DFT results

## intermetallic Fr₂Ga₃ [Fmmm], In_Ga defect (5-fold site), site fraction 1/18
r²SCAN results
ΔE_sub: 0.0 eV

## Cu3Au-type Pt₃Sn, Lu_Sn defect, site fraction 1/8
r²SCAN results
ΔE_sub: -2.9 eV

## intermetallic La₇In [Fm-3m], Ga_In defect, site fraction 1/4
r²SCAN results
ΔE_sub: 0.4 eV

## Bi4As2S3 [P-3m1], Br substituting for S (3-fold site), 1 in 12
SOGGA results
remark: doubtful: it includes the strain energy of another functional's geometry
ΔE_sub: -0.3 eV

## lead hafnium titanium oxide Pb₄Hf₃TiO₁₂ [Pm], Sb_Pb defect (site 3 of 3), site fraction 1/8
r2SCAN+rVV10 results
ΔE_sub: 2.0 eV

## Hf₃ZrC₂N₂ [R3m], B_C defect (next to 3 Hf and 3 Zr), site fraction 1/8
SevenNet-l3i5 (machine-learned potential) results
ΔE_sub: 0.8 eV

## titanium boride Ti₃B₄ [C2/m], Al_B defect (3-fold site), site fraction 1/20
GGA-PBEsol results
ΔE_sub: 3.9 eV

## Ga4Al4Te3Se5 [P3m1], P substituting for Te (site 1 of 3), 1 in 9
HSE06+D3(BJ) results
remark: doubtful: it includes the strain energy of another functional's geometry
ΔE_sub: 1.2 eV

## yttrium vanadium oxide YVO₄ [I4₁/amd], Ge_V defect, site fraction 1/6
HSE results
remark: doubtful: it includes the strain energy of another functional's geometry
ΔE_sub: 5.9 eV

## intermetallic Ag₇Sn [Fm-3m], Ge_Sn defect, site fraction 1/4
optB86b-vdW results
remark: doubtful: it includes the strain energy of another functional's geometry
ΔE_sub: 0.4 eV

## lutetium tin oxide Lu₂Sn₂O₇ [Fd-3m], La_Lu defect, site fraction 1/8
r²SCAN results
ΔE_sub: 0.0 eV

## intermetallic MnPd₁₁ [Immm], Cu_Pd defect (site 2 of 5), site fraction 1/33
SevenNet-0 (machine-learned potential) results
remark: not the ground state
ΔE_sub: -0.1 eV

## tantalum molybdenum selenide TaMo₃Se₈ [Pmm2], Cl_Se defect (site 3 of 4), site fraction 1/16
rev-vdW-DF2 results
remark: doubtful: it includes the strain energy of another functional's geometry
ΔE_sub: 0.1 eV

## hafnium carbide Hf₇C₃ [R-3m], Zr_Hf defect (site 4 of 4), site fraction 1/28
r2SCAN+SOC results
remark: doubtful: it includes the strain energy of another functional's geometry
ΔE_sub: 0.1 eV

## hafnium copper phosphide Hf₄CuP [P4/mcc], Pd_Cu defect, site fraction 1/4
DFT-LDA results
remark: doubtful: it includes the strain energy of another functional's geometry
ΔE_sub: -1.1 eV

## lithium nitride Li₃N [P6/mmm], C_N defect, site fraction 1/8
SevenNet-0 (machine-learned potential) results
ΔE_sub: 3.5 eV